polar orthorhombic (Pca21) Hf0.5Zr0.5O2 with Mg on 3.12% of the cation sites and W on 3.12% of the cation sites, stress-free, one quasi-random Hf15Zr15MgWO64 cell
functional: GGA-PBEsol
remark: not checked against measurements
cell length a: 5.237 Å
b lattice parameter: 5.026 Å
c lattice parameter: 5.052 Å

pristine Cu(111), S atom (bonded to H and C, and to Cu of the surface) of intact adsorbed EtSH, coverage = 1.14/nm2
functional: PBEsol ΔSCF on r2SCAN+rVV10 geometries
remark: its lab check passed, but had no case like this
E_B(S 2p3/2) (E_F = 0, calibrated to one experimental line): 163.54 eV